* Al3NiRu2 [P4/mmm], on the lattice of Ru2RhAl3: PBEsol average DOS within approximately ±0.2 eV of the Fermi level 0.574 states/eV per atom
* AuPtIrMn [Pmmm]: r2SCAN (remark: not the ground state) average DOS within approximately ±0.2 eV of the Fermi level 0.863 states/eV per atom, mean Fermi velocity ⟨vF⟩ 3.774 10⁵ m/s, spin polarization ratio near the Fermi energy 23.00 %, highest spin moment of any atom 4.098 μB
* Al4PtSi [P4/mmm]: r2SCAN average DOS within approximately ±0.2 eV of the Fermi level 0.244 states/eV per atom, unscreened plasma energy averaged over polarisation directions 4.635 eV, free-carrier plasma energy in the ab plane 4.713 eV, intraband plasma energy for polarisation parallel to the c axis 4.476 eV, mean ρ0 × λ over crystal directions 19.36 10⁻¹⁶ Ω m², bulk resistivity × MFP, basal plane 18.94 10⁻¹⁶ Ω m²
* Ga4Sb3P [P-43m], -3% uniaxial strain along [111]: AM05+SOC average DOS within approximately ±0.2 eV of the Fermi level 0.036 states/eV per atom